DFT results

Formula & Space group & System & Method & Remark & Result \\
\hline
adsorbate-free AlN(10-10) & - & etch step CH2F2(g) → CH2 (on 1 N) + 2 F (each on 1 Al), with the surface's Al-N formed, and Al-N parted (CH2F2 breaking its C-F bond), 0.93 nm² slab model & RPBE//r2SCAN+rVV10 & not checked against measurements; crowded by its periodic images & reactant adsorption energy (negative if bound) -0.16 eV; product energy minus the sum of the isolated reactant energies -4.73 eV \\
F on O's site in amorphous In-Zn oxide (In:Zn = 1:1) & - & at an O site originally bonded to Zn at 1.95 Å, In at 2.05 Å, In at 2.11 Å & DFT-HSE06 & a learned potential made the glass; not checked against measurements; one site in one model; includes a lasting rearrangement of the glass & Fermi level, counted upwards from the conduction band minimum, at which the ion takes two electrons and parts into a neutral O vacancy and a distant ion (charge +1) 0.80 eV \\
Mo$_{2}$C & Pbcn & ζ-Fe$_{2}$N structure, a < c < b, shear along [001] on (010), remaining stresses relaxed to zero & DFT-PBEsol & not checked against measurements; in r2SCAN an instability sets in before the peak & critical engineering shear strain at the stress peak 21 % \\
diamond cubic Si & Fd-3m & substitutional W dopant, charge -1, spin 1/2, about D2d symmetry, nucleus: Si with 4 Si at 2.35 to 2.36 Å, 4.52 Å from the atom with the most spin, mean of 8 alike & PBEsol on HSE06 geometries & - & N↑ − N↓ in the atom's Voronoi cell 0.002 electrons \\
amorphous Ga-Zn oxide (Ga:Zn = 1:5) & - & O atom (bonded to 1 Ga and 3 Zn; 3.78 Å from the defect) at interstitial H (charge +1; as a hydroxyl; nearest metals Zn at 2.4 Å, Zn at 2.6 Å, Zn at 3.1 Å, Ga at 3.1 Å and Zn at 3.1 Å) & DFT-r2SCAN & such values missed their lab check; a learned potential made the glass & ¹⁷O NMR quadrupolar coupling parameter C_Q -3.25 MHz; EFG asymmetry parameter η 0.76 \\
CF$_{2}$C(O)O(ads) on O-precovered Ir(111) with an O areal density of 5.8 × 10^14 cm⁻² & - & lateral cell area: 1.03 nm² & RPBE//rev-vdW-DF2 & the same calculation in rev-vdW-DF2 missed its lab check on clean surfaces & energy of formation from H$_{2}$O(g), CH$_{4}$(g), HF(g) and H$_{2}$(g) 6.11 eV; ΔE$_{ads}$ relative to the clean surface (positive = weaker adsorption) 0.41 eV \\
amorphous 2:3:1 indium-gallium-zinc oxide & - & O atom (bonded to 2 Ga and 1 Zn; 3.32 Å from the defect) at an O vacancy with one H 2.0 Å away (charge -1; as H on metal; the missing O was bonded to 1 In and 2 Ga; the metals nearest to the vacant site are In at 1.5 Å, Ga at 2.0 Å, Ga at 2.6 Å, Zn at 3.3 Å and Ga at 3.4 Å) & HSE06 on r2SCAN geometries & such values missed their lab check; a learned potential made the glass; it may ionize in a larger cell; metals trap two of the electrons, and in HSE06 such forms are almost never as stable as charge +1 & ¹⁷O NMR quadrupolar coupling parameter C_Q 5.62 MHz \\
anatase TiO$_{2}$ & - & defect pair of Y substituting for Ti and Y substituting for Ti, charge -1, spin 1/2, about C1 symmetry, nucleus: O with 3 Ti at 1.91 to 1.99 Å, 2.6 Å from the atom with the most spin & PBEsol on HSE06 geometries & the sign means little, as η is near 1 & eQV_zz/h at the ¹⁷O nucleus 1.20 MHz \\
phosphorus diffusion from below toward the Pd(111) surface & - & 1.7 P atoms/nm², from the lowest-energy site at a depth of 2.15–4.3 Å to the lowest-energy site within 2.15 Å below the surface & RPBE + harmonic transition-state theory on rescaled rev-vdW-DF2 geometries and vibrations & not checked against measurements & common logarithm of the first-order rate constant (s⁻¹) at 200 °C -9.5; common logarithm of the first-order rate constant (s⁻¹) at 300 °C -5.6; common logarithm of the first-order rate constant (s⁻¹) at 400 °C -2.9 \\
MgAl$_{2}$O$_{4}$ spinel & Fd-3m & Si substituting for O, dopant-favourable growth limit, (Δμ_Si, Δμ_O) = (0, -5.61) eV with respect to the elements & r2SCAN with HSE06 band edges & an unsure finite-size correction; not checked against measurements & charge-state +5 formation energy (E$_{F}$ at the VB maximum) -10.77 eV; charge-state +4 formation energy (E$_{F}$ at the VB maximum) -9.35 eV; charge-state +3 formation energy (E$_{F}$ at the VB maximum) -5.36 eV \\
a-InGaO (In:Ga = 2:1) & - & Ga atom (bonded to 4 O; 3.58 Å from the defect) at interstitial H (charge -1; as H on metal; nearest metals Ga at 1.7 Å, In at 1.9 Å, In at 2.9 Å, In at 3.2 Å and Ga at 3.6 Å) & HSE06 on r2SCAN geometries & such values missed their lab check; a learned potential made the glass; usually not the lowest form at this charge & C_Q(⁷¹Ga) 25.3 MHz \\
TaN & P-6m2 & cleavage through a sheet of S on N sites in the (10-10) plane, WC-type structure, 2.95 S per nm² or 1 per 4 primitive cells of the plane, neutral cell, cut between atomic planes 1.70 Å apart, with N outermost on one side and Ta on the other & DFT-r2SCAN & not checked against measurements; r2SCAN probably overstates the clean faces' magnetism & change in rigid work of separation per S atom relative to the pure crystal -2.79 eV; σ$_{max}$ of the rigid traction–separation curve 57.6 GPa; relative change in cohesive strength (peak traction) vs. the pure crystal -8.4 % \\
PH$_{2}$ on the Al-terminated (100) surface of NiAl & - & - & optB88-vdW//rev-vdW-DF2 & the same calculation in rev-vdW-DF2 missed its lab check & formation energy relative to PH$_{3}$(g) and H$_{2}$(g) -1.59 eV \\
the first intermediate in the aqueous cleavage of the Si-Si bond of SiH2(OH)-SiH3 (a cluster model of silicon) by F⁻ with NH4⁺ & - & 3 further explicit waters, etchant at 1 mol/L, its parts already together, associative path; at this point: adduct & ωB97M-V/SMD//B3LYP-D4 & - & Si(central)–Si(leaving) Wiberg index 0.94; IAO-derived charge of the silicon center 0.92 e; net atomic charge of the leaving Si from IAO population analysis 0.28 e; Si–F Wiberg index for the newly created bond 0.36 \\
a free-standing (001) film of 6 cation layers cut from tetragonal (P42/nmc) HfO2 & - & indexed on a 3.6 × 3.6 × 5.2 Å cell, with 1 NH3 taken up on each face per 25 Å² cell & r2SCAN on r2SCAN+rVV10 geometries & not checked against measurements; the film left that phase as it relaxed, and what it became depends on the search; the bare film is only metastable & total-energy change on adsorption per NH$_{3}$ added to the pristine slab (negative if stabilizing) -1.681 eV \\
otherwise clean InAs(110) & - & reaction H2(g) + Cl* → H* + HCl(g) (exchange with a surface group; the molecule's H atom bonds to the surface group's Cl atom, and the rest of the molecule stays on the surface) at a surface In atom, a neighbouring As bears H, 1.57 nm² cell & r2SCAN+rVV10 & not checked against measurements & adsorption energy before reaction (negative if bound) -0.11 eV; reaction energy after desorption of the gaseous product, relative to the separated reactants 1.29 eV; pre-desorption reaction energy, from separated reactants to adsorbed products 1.05 eV; desorption energy of the volatile product 0.24 eV \\
a-GaZnO (Ga:Zn = 5:1) & - & Ga atom (bonded to 4 O; 2.06 Å from the defect) at an O vacancy with two H 2.7 and 4.2 Å away (charge +2; as one H on metal and a hydroxyl; the missing O was bonded to 3 Ga; the metals nearest to the vacant site are Ga at 2.0 Å, Ga at 2.1 Å, Ga at 2.4 Å, Ga at 2.8 Å and Ga at 3.4 Å) & DFT-r2SCAN & such values missed their lab check; a learned potential made the glass & C_Q(⁷¹Ga) 18.2 MHz; EFG asymmetry parameter η 0.55 \\
amorphous SiO$_{2}$ with 4.1 OH/nm² & - & band of the symmetric C-H stretch of CH3 bonded to Si (2 modes per cell) at the reacting site before the step O-H* + O-SiMe2(NMe2)* → (O)2SiMe2* + HNMe2 (earlier: SiMe2(NMe2)2 binds at O-H and loses NMe2 as HNMe2), A$_{cell}$ = 1.5 nm² & DFT-PBEsol & not checked against measurements; one small patch, and a learned potential made the glass & per-cell infrared absorption intensity for light polarized normal to the surface 0.6 km/mol \\
amorphous In$_{2}$O$_{3}$ (a-In$_{2}$O$_{3}$) & - & O atom (bonded to 4 In; 3.73 Å from the defect) at an O vacancy (charge +2; the missing O was bonded to 3 In; nearest metals In at 2.3 Å, In at 2.3 Å, In at 2.6 Å, In at 3.0 Å and In at 3.5 Å) & DFT-r2SCAN & such values missed their lab check; a learned potential made the glass; includes a lasting rearrangement of the glass & ¹⁷O NMR quadrupolar coupling parameter C_Q -1.82 MHz; EFG asymmetry parameter η 0.27 \\
reaction Sc(CH3NCH2)(N(CH3)2)2* → Sc(N(CH3)2)2* + CH3NCH2* on Sc/Si-terminated ScSi(010) (axes c < a < b) & - & - & rev-vdW-DF2 & further bonds break past the saddle & Sc–C distance in the transition state, breaking bond 3.20 Å; ν$_{imag}$ of the transition state (magnitude, slab frozen) 193 cm-1; Q$_{ads}$^TS (Bader, net) -1.23 e; ΔZPE‡ (forward) -0.11 eV \\
regular Zn atom (as a self-trapping site) near the interface of amorphous HfO2 on amorphous InGaZn4O7 & - & z = 6.8 Å into a-InGaZn$_{4}$O$_{7}$ (z = 0 at interface 1), bonding neighbors: 4 O & DFT-r2SCAN & one site in one model; shallow levels aren't counted & Fermi-level-independent charge state in the band gap of amorphous InGaZn$_{4}$O$_{7}$ 0.00 e \\
amorphous 4:1:1 indium-gallium-zinc oxide & - & O atom (neighbours In at 2.02 Å (which has 5 O), In at 2.03 Å (6 O), Zn at 2.09 Å (5 O); 3.99 Å from the defect) at an O vacancy (charge +2; the missing O was bonded to 4 In; nearest metals In at 2.0 Å, In at 2.6 Å, In at 2.6 Å, In at 2.7 Å and In at 3.6 Å), broadening = 1 eV, energy calibrated to expt. ZnO peak & r2SCAN with half a core hole & such values missed their lab check; a learned potential made the glass; includes a lasting rearrangement of the glass & onset energy of the oxygen K-edge NEXAFS spectrum at the 0.25 Mb level 531.08 eV; O K-edge XAS intensity-weighted average energy (IWAE, 528–548 eV) 538.59 eV; location of the 1st of 4 maxima in the O K-edge absorption cross-section 534.5 eV; O K-edge NEXAFS peak energy (2nd peak out of 4) 536.5 eV; photon energy at the 3rd of 4 O K-edge absorption maxima 538.9 eV; 4th peak energy in O K-XANES (of 4 peaks) 544.7 eV \\
the reaction RhCl(PF3)2* → Rh(PF3)2* + Cl* on Rh(211) precovered with 11.2 B per nm² & - & 1.78 nm² cell & harmonic transition-state theory on optB88-vdW//rev-vdW-DF2 & the same calculation in rev-vdW-DF2 missed its lab check on clean surfaces' barriers; the surface itself rearranges; a bond is so stretched that an adsorbate may be little more than its pieces; it may split as it lands; only an estimate, as no saddle converged; may be too fast, as any rise to the separated fragments isn't counted & log₁₀ of the forward rate constant k$_{f}$ (s⁻¹) at 200 °C 10.2; log₁₀ of the forward rate constant k$_{f}$ (s⁻¹) at 300 °C 10.7; log₁₀ of the forward rate constant k$_{f}$ (s⁻¹) at 400 °C 10.9 \\
acetic acid adsorbed on hydroxylated MgO(111), with 13.1 bridging OH per nm² & - & coverage 1.09 per nm², intact & ωB97M-V//r2SCAN+rVV10 & not checked against measurements & electronic adsorption energy ΔE$_{ads}$, exothermic negative -0.78 eV \\